Computed values

r2SCAN+rVV10 gives a surface Hf atom (bonded to 6 O, and to O of the adsorbate; 1.6 Å below the adsorbate-free surface's top heavy atom) beside intact adsorbed (3-aminopropyl)triethoxysilane on HfO2(-111) (monoclinic, hydroxylated, 2.3 terminal OH nm⁻² + 2.3 bridging OH nm⁻²) (at a coverage of 0.76/nm²) (remark: partly dissociated, with a bond stretched by over 18%; a bond of the surface opens) a shortest bond length Hf-O of 2.07 Å, a longest bond length Hf-O of 2.22 Å and a bond length Hf-O (to the adsorbate) of 2.07 Å. r2SCAN+rVV10 gives a Hf atom (in C7H11HfO2; bonded to 2 O and 5 C, and to O of the surface) of the adsorbed product of the step O-Hf(MeCp)2(OMe)* + H2O → O-Hf(MeCp)(OH)(OMe)* + MeCpH (earlier: Hf(MeCp)2Me(OMe) binds at O-H and loses Me as CH4) on OH-terminated α-cristobalite SiO2(101) bearing 4.9 single Si–OH groups per square nanometer (at a coverage of 0.61/nm²) (remark: the product may have lower forms) a shortest bond length Hf-O of 1.94 Å, a longest bond length Hf-O of 1.95 Å, a shortest bond length Hf-C of 2.48 Å, a longest bond length Hf-C of 2.54 Å, a bond length Hf-O (to the surface) of 1.94 Å and a height above the adsorbate-free surface's top heavy atom of 1.7 Å.